Simulation summary

| crystal | space group | system | theory | remark | result |
|---|---|---|---|---|---|
| an N vacancy with added H near the interface of Si3N4 on Si(001) | - | 0.3 Å into the amorphous Si3N4 from interface 1 | DFT-HSE06 | one site in one model; the carrier is trapped on other atoms nearby; the defect moves or rebonds away from this site; includes a wider rearrangement of the stack; its depth differs with its charge; not checked against measurements | H binding energy at fixed charge state q = 0 (free-atom reference, positive = bound) 4.60 eV |
| Ga2O3 in the amorphous phase | - | O atom (bonded to 4 Ga; 2.77 Å from the defect) at interstitial H (charge -1; as H on metal; nearest metals Ga at 1.6 Å, Ga at 2.8 Å, Ga at 2.9 Å, Ga at 3.0 Å and Ga at 3.2 Å) | DFT-r2SCAN | not checked against measurements; a learned potential made the glass; usually not the lowest form at this charge; without the cell's charged background, about 0.2 eV higher per unit of positive charge; with the core hole its sign may differ | O 1s XPS binding energy shift (initial-state approximation) referenced to the mean of all O sites in the defect-free film -0.17 eV; change in the atom's initial-state O 1s binding energy on introducing the defect -0.48 eV |
| amorphous In-Ga-Zn oxide (In:Ga:Zn = 3:2:1) | - | O atom (bonded to 3 In and 2 Zn; 3.55 Å from the defect) at interstitial H (charge +1; as a hydroxyl; nearest metals In at 2.3 Å, In at 2.5 Å, In at 2.6 Å, Zn at 2.7 Å and In at 2.8 Å) | HSE06 on r²SCAN geometries | such values missed their lab check; a learned potential made the glass; the sign means little, as η is near 1 | ¹⁷O quadrupolar coupling constant C_Q 1.16 MHz |
| Cl loss from SiCl4* to give SiCl3* and Cl* on the Si-terminated (110) facet of Mo3Si already carrying 16.3 O adatoms per nm² | - | surface cell area 1.35 nm² | harmonic transition-state theory on optB88-vdW//rev-vdW-DF2 | the same calculation in rev-vdW-DF2 missed its lab check on clean surfaces' barriers; the surface itself rearranges; the layer rearranges into a lower form than its reference; the barrier may be too high, as the path starts above the reactants' lowest state; counts from the reactant's rearranged layer; the top may be too high, as its layer is in a higher form than the reactant's; the search may have missed a lower arrangement of the layer; may include a further rebuilding of the surface; the barrier may be too low, as DFT didn't follow the whole path; a lower path may have been missed; may be too fast, as any rise to the separated fragments isn't counted | log10(k1/s⁻¹), forward step, T = 200 °C -3.3; log10(k1/s⁻¹), forward step, T = 300 °C -0.5; log10(k1/s⁻¹), forward step, T = 400 °C 1.5 |
| N on Si's site near the interface of pseudomorphic Si0.75Ge0.25 on Si(001) | - | Si side of interface 1, 2.4 Å in, site bound to 4 Si | DFT-r2SCAN | one site in one model; one charge is only metastable; the same calculation in HSE06 missed its lab check | energy of the +1/0 transition level relative to the valence-band edge of Si0.75Ge0.25 -0.13 eV |
| fourth transition state in the aqueous cleavage of the Sc-O bond of Sc(OH)2(H2O)-OSi(OH)3 (a cluster model of a silicate of Sc) by H2O2 (keeping its O-O bond) | - | 3 further explicit waters, etchant at 1 mol/L, a path on which the metal first binds the new group; at this point: Sc-O breaks | B3LYP-D4/C-PCM | - | internuclear distance of the scissile Sc–O bond to the leaving group 3.005 angstrom; unsigned wavenumber of the imaginary mode 59 cm^-1 |
| the gas-phase protolysis MoH2(EtCp)2 + HCOOH → MoH2(EtCp)(HCOO) + EtCpH | - | EtCpH: 1-ethylcyclopentadiene | transition-state theory with Eckart tunneling on PW6B95-D3(BJ)//ωB97X-D3(BJ) | the same calculation in ωB97M-V missed its lab check on rates | base-10 logarithm of the limiting high-pressure rate constant k∞ in cm³ molecule⁻¹ s⁻¹ at 100 °C -33.6; base-10 logarithm of the limiting high-pressure rate constant k∞ in cm³ molecule⁻¹ s⁻¹ at 200 °C -29.7; base-10 logarithm of the limiting high-pressure rate constant k∞ in cm³ molecule⁻¹ s⁻¹ at 300 °C -27.2; base-10 logarithm of the limiting high-pressure rate constant k∞ in cm³ molecule⁻¹ s⁻¹ at 400 °C -25.4 |
| interstitial H in amorphous In-Ga-Zn oxide (In:Ga:Zn = 3:1:2) | - | 168-atom sample no. 7 | HSE06 + transition-state theory with r²SCAN prefactors | a learned potential made the glass; the activation energy is too high, to judge by measurements | common logarithm of the pre-exponential diffusion constant D₀ in cm² s⁻¹, charge state +1, 100 to 400 °C -0.7 |
| a-SiO2 at a surface coverage of 4.1 OH/nm² | - | reaction (O)2BCl* + H2O → (O)2B(OH)* + HCl (co-reactant's ligand exchange; following O-H* + BCl3 → O-BCl2* + HCl and then O-H* + O-BCl2* → (O)2BCl* + HCl; the grafted B is bonded to two O of the surface), 1.45 nm² supercell | HSE06-D3(BJ)//r²SCAN+rVV10 | one patch of a glass that a learned potential made | slab ε_LUMO referenced to the vacuum level (after the step, any evolved gas removed) -1.46 eV |
| zinc blende BN | - | magnesium replacing boron, charge +1, spin 1, about C3v symmetry, nucleus: B with 4 N at 1.56 to 1.57 Å, 2.77 Å from the atom with the most spin, mean of 3 alike | DFT-HSE06 | probably depends on the cell's size | ¹¹B quadrupolar coupling constant CQ -0.11 MHz; N↑ − N↓ in the atom's Voronoi cell -0.003 electrons; s-projected spin magnetization within the atom's PAW sphere -0.001 electrons; PAW-sphere p spin population of the atom -0.003 electrons |
| bare (0001) face of beta-Si3N4 | - | N atom (in C10H29N5Ta; bonded to 2 C and Ta, and to Si of the surface; N-C 1.50 to 1.51 Å, N-Ta 2.25 Å, N-surface Si 1.84 Å) of reacted Ta(NMe2)5 (split into C8H23N4Ta (on N and Si), H (on N) and C2H6N (on Si)), adsorbate coverage of 0.67 per nm² | r²SCAN+rVV10 | the surface is metastable, as it has a lower form; other products may be lower | vertical offset Δz from the highest non-H atom of the pre-adsorption surface 1.4 angstrom |
| oxygen vacancy near the a-HfO2/a-Al2O3 interface | - | with the Fermi level at the a-HfO2 VBM and O2 molecules as reference state, 0.9 Å into a-Al2O3 from interface 1, bonds to 2 aluminum and 1 hafnium | HISS | one site in one model; not checked against measurements | formation energy of the defect with charge q = +1 3.03 eV; formation energy of the defect with charge q = 0 7.07 eV |
| aqueous cleavage of the Si-O bond of SiH(CH3)2-OSiH3 (a cluster model of a silylated oxide or low-k film) by F⁻ | - | extra explicit waters: 3, etchant: 1 M, mechanism: associative | PBE0-D3(BJ)/SMD//B3LYP-D4 | this method missed its lab check | ΔGRC relative to isolated reactants (T = 25 °C) 39.4 kJ mol⁻¹; G(TS1) − G(separated reactants) for Si–F formation at 25 °C 64.4 kJ mol⁻¹; Gibbs free energy of the intermediate (adduct) relative to the separated reactants at 25 °C 62.3 kJ mol⁻¹; ΔG‡(TS2) with respect to the separated reactants for Si–O bond scission at 25 °C 71.8 kJ mol⁻¹; Gibbs free energy change from the separated reactants to the product complex at 25 °C 57.8 kJ mol⁻¹ |
| clean (0001) surface of ruthenium | - | surface Ru atom (bonded to 9 Ru, and to N of the adsorbate; 0.2 Å above the adsorbate-free surface's top heavy atom) beside intact adsorbed Hf(NEt2)4, adsorbate coverage of 0.63 per nm² | PBEsol ΔSCF on r²SCAN+rVV10 geometries | its lab check passed, but had no case like this | EB(Ru 3d5/2) (EF = 0, calibrated to one experimental line) 279.79 eV; Ru 3d5/2 BE shift from the substrate signal -0.20 eV |
| ZnInGaO4 | R3m | platinum replacing gallium, ordered structure, neutral charge state, 2S = 1, orientationally averaged | HSE06 (partly with r²SCAN force constants) + T-matrix and Boltzmann transport | the same calculation in r2SCAN missed its lab check; leaves out scattering by the defect's spin or reorientation; the real, disordered material conducts heat much less well | defect concentration for a 10% reduction in lattice thermal conductivity at 300 K 1.4e+19 cm⁻³; defect concentration for a 50% reduction in lattice thermal conductivity at 300 K 3.5e+20 cm⁻³ |
| the gas-phase abstraction SiH(CH3)3 + Cl → SiH(CH2)(CH3)2 + HCl | - | - | transition-state theory with Eckart tunneling on PBE0-D3(BJ)//ωB97X-D3(BJ) | - | base-10 logarithm of the limiting high-pressure rate constant k∞ in cm³ molecule⁻¹ s⁻¹ at 100 °C -9.4; base-10 logarithm of the limiting high-pressure rate constant k∞ in cm³ molecule⁻¹ s⁻¹ at 200 °C -9.3; base-10 logarithm of the limiting high-pressure rate constant k∞ in cm³ molecule⁻¹ s⁻¹ at 300 °C -9.4; base-10 logarithm of the limiting high-pressure rate constant k∞ in cm³ molecule⁻¹ s⁻¹ at 400 °C -9.5 |
| gaseous SnCl4(py) | - | name: tetrachloro(pyridine)tin | binary-encounter-Bethe (BEB) theory on Hartree-Fock orbitals with an ωB97M-V threshold | not checked against measurements | total electron impact ionisation cross-section at 12 eV 0.560 Å²; total electron impact ionisation cross-section at 15 eV 3.48 Å² |
| (111) face of bare aluminum | - | ordered monolayer of the amine C10H6F17N (R-NH2 → RNH2*, R = 1H,1H,2H,2H-perfluorodecyl) | BEEF-vdW on rev-vdW-DF2 geometries | not checked against measurements; a thicker slab binds a little more weakly; a small difference, which magnifies errors | reaction energy per additional molecule as coverage goes from 2.42 to 2.90 nm⁻² (negative if favourable) -0.2 eV; reaction energy per additional molecule as coverage goes from 2.90 to 3.63 nm⁻² (negative if favourable) -2.2 eV |
| amorphous In-Ga-Zn oxide (In:Ga:Zn = 2:1:2) | - | Ga atom (bonded to 4 O; 3.57 Å from the defect) at an O vacancy with one H 3.5 Å away (charge -1; as H on metal; the missing O was bonded to 1 In, 1 Ga and 1 Zn; the metals nearest to the vacant site are Zn at 1.7 Å, In at 1.9 Å, In at 2.4 Å, Zn at 3.3 Å and In at 3.4 Å) | HSE06 on r²SCAN geometries | such values missed their lab check; a learned potential made the glass; it may ionize in a larger cell; metals trap two of the electrons, and in HSE06 such forms are almost never as stable as charge +1 | NQCC C_Q for Ga-71 -6.5 MHz |
| ordered In0.25Al0.75As | P-43m | fluorine interstitial, ordered alloy, chemical potentials referenced to the elemental phases | rev-vdW-DF2 with HSE06 band edges | a lower state may be missing; not checked against measurements | formation energy with the Fermi level at midgap -3.12 eV; most stable charge state with the Fermi level at midgap -1 e |
| zinc-blende SiGe | F-43m | interstitial Cr, an ordered alloy, charge +1, spin 5/2, about Td symmetry, nucleus: Si with 4 Ge at 2.39 to 2.47 Å and 1 Cr at 2.51 Å, 2.51 Å from the atom with the most spin, mean of 4 alike | r²SCAN on HSE06 geometries | the isotropic part lacks core polarization | Si-29 contact hyperfine constant 6.94 MHz; anisotropic ²⁹Si hyperfine constant b (A∥ = a + 2b) 0.59 MHz |
| TiB2 | P6/mmm | AlB2-type phase, stretched in the [10-10] direction under uniaxial stress conditions | DFT-r2SCAN | - | small-strain Young's modulus 652 GPa |
| hexagonal La2O3 | P-3m1 | Bi on La's site, charge +1, spin 1/2, about C3v symmetry, nucleus: O with 5 La at 2.53 to 2.77 Å, 3.15 Å from the atom with the most spin, mean of 3 alike | r²SCAN on HSE06 geometries | this charge is never the stable one | CQ(¹⁷O) -1.30 MHz; N↑ − N↓ in the atom's Voronoi cell 0.077 electrons |
| gaseous Si(NMe2)2(OiPr) | - | name: bis(dimethylamido)(isopropoxo)silicon | G0W0@ωB97X-D3(BJ)//ωB97X-D3(BJ) | not checked against measurements | IE of occupied level 19, numbered from the top with degenerate levels merged 20.2 eV; IE of occupied level 20, numbered from the top with degenerate levels merged 20.7 eV; IE of occupied level 21, numbered from the top with degenerate levels merged 20.9 eV; IE of occupied level 22, numbered from the top with degenerate levels merged 22.6 eV; IE of occupied level 23, numbered from the top with degenerate levels merged 22.9 eV; IE of occupied level 24, numbered from the top with degenerate levels merged 24.5 eV |
| (110) face of bare tantalum | - | ordered monolayer of the phosphonic acid C6H2F5O3P (R-PO(OH)2 → RPO3H* + ½ H2, R = pentafluorophenyl), coverage 4.35 molecules nm⁻², 2 per surface cell | optB88-vdW on rev-vdW-DF2 geometries | not checked against measurements; noisy by about 0.05 eV | substrate work function before coating 4.99 eV |
| a-In-Zn-O (cation ratio In:Zn = 2:1) | - | O atom (bonded to 2 In and 2 Zn at 1.98 to 2.21 Å), pristine, quenched model 5 | DFT-r2SCAN | such values missed their lab check; a learned potential made the glass | ¹⁷O quadrupolar coupling constant C_Q 1.97 MHz; EFG asymmetry parameter η 0.78 |
| MgZnSe2 | P-4m2 | interstitial Fe, an ordered alloy | r²SCAN+rVV10 with HSE06 band edges | a lower state may be missing; a charge may not be stable | most positive stable charge 3 e |
| interstitial oxygen near the interface between amorphous HfO2 and the underlying amorphous InGaZnO4 | - | 0.7 Å past interface 1 into the amorphous InGaZnO4, for q = +1 bound to 1 In + 1 O, for q = -2 bound to 1 Ga + 1 In + 1 Zn | DFT-HSE06 | one site in one model; this method missed its lab check; includes rebonding | vertical CTL (+1 → 0) referenced to the VBM of a-InGaZnO4 3.36 eV; relaxation energy after the vertical transition from charge +1 to 0 1.91 eV; total mass-weighted displacement, +1/0 9.8 amu^½ Å |
| Al2SiO5 glass | - | one Kr atom, at one cell's bottleneck, in a ring of 5 Al, 1 Si and 6 O atoms, centred 1.09 Å from the nearest atom of the undisturbed glass, closest contact Kr to Al 2.42 Å | r²SCAN on r²SCAN+rVV10 geometries | not checked against measurements; a learned potential made the glass; bonds of the glass change; counted from a lower form of the glass | diffusion energy barrier ΔE_diff (top of the easiest pathway through the glass, with the lowest-energy site as zero) 4.11 eV |
| uncovered monoclinic HfO2 (001) | - | etch step *HfF2 + HF(g) → *HfF2-F + H (on 1 O), where F is shared with Hf (HF splitting its H-F bond; once the site has reacted with 2 HF), 1.06 nm² surface cell | r²SCAN+rVV10 | not checked against measurements; the surface is metastable, as it has a lower form | adsorption energy of the reactant in the initial state, negative when bound -0.64 eV |
| 4H-SiC | P63mc | Be on Si's site next to F on C's site, 4H polytype, charge 0, spin 1/2, on the hexagonal site of Si and the quasi-cubic site of C, about C1 symmetry, nucleus: Si with 3 C at 1.85 to 1.86 Å, with the most spin | r²SCAN on HSE06 geometries | this charge is never the stable one | N↑ − N↓ in the atom's Voronoi cell 0.448 electrons |
| gaseous AsF2Cl | - | name: chlorodifluoroarsine | binary-encounter-Bethe (BEB) theory on G0W0 levels//ωB97X-D3(BJ) | not checked against measurements | ionization rate constant Kiz for Maxwellian electrons at Te = 2 eV 8.2e-17 m³/s; ionization rate constant Kiz for Maxwellian electrons at Te = 3 eV 9.4e-16 m³/s; ionization rate constant Kiz for Maxwellian electrons at Te = 5 eV 7.8e-15 m³/s; ionization rate constant Kiz for Maxwellian electrons at Te = 10 eV 4.9e-14 m³/s |